compound & symmetry & case & functional & result \\
\hline
SrLaGaO$_4$ & I4mm, tetragonal & (100) surface plane, 9.6 Å thick film & r2SCAN+D3(BJ)-ATM & ionisation energy 4.66 eV \\
Zn2GeSiN4 & Pm & - & HSE06 & calculated width of the largest electronic gap close to E$_F$ 2.118 eV; calculated energy gap between occupied and unoccupied states 2.118 eV \\
SrPt2GaAl & I-4m2 & - & MACE-MPA-0 (machine-learned potential) & heat of formation -0.92 eV atom⁻¹ \\
Cu2InAlS2Se2 & C2 & (100) surface, 8.3 Å film & PBEsol & ionisation energy 4.83 eV \\